Computed values

According to r²SCAN, hexagonal Ta4SnC2As (P-6m2, #187) has a ΔEf of -0.5 eV atom⁻¹.

At the r²SCAN level, orthorhombic YMg6Zn6 (Immm, #71) shows a ΔEf of -0.2 eV atom⁻¹.

According to r2SCAN+rVV10, triclinic KBiGe2Cl8 (P-1, #2) has a ΔEf of -1.2 eV atom⁻¹.

At the r2SCAN+U level, monoclinic CuCoF5 (C2/c, #15) shows a ΔEf of -2.0 eV atom⁻¹.

According to r2SCAN+rVV10, C8H10N2 (P21/c) has a ΔEf of 0.0 eV atom⁻¹.

At the r2SCAN+rVV10 level, Cs2Y2NpSe6 (C2/m) shows a ΔEf of -1.9 eV atom⁻¹.

At the r²SCAN level, tetragonal ordered TiTa2.5Nb0.5 (I4/mmm, #139) shows a ΔEf of 0.1 eV atom⁻¹.

According to r2SCAN+U+rVV10, MnAl2I2Br6 (C2/m) has a ΔEf of -1.1 eV atom⁻¹.

According to r²SCAN, monoclinic Na2NdBiS4 (P2/m, #10) has a ΔEf of -1.5 eV atom⁻¹.

According to r²SCAN, Yb2Pd3Ga9 (C2/c) has a ΔEf of -0.6 eV atom⁻¹.

According to r²SCAN, monoclinic Sr2EuOsO6 (P2_1/c, #14) has a ΔEf of -2.6 eV atom⁻¹.

At the r2SCAN+rVV10 level, rhombohedral YAgTe2 (R-3m, #166) shows a ΔEf of -0.9 eV atom⁻¹.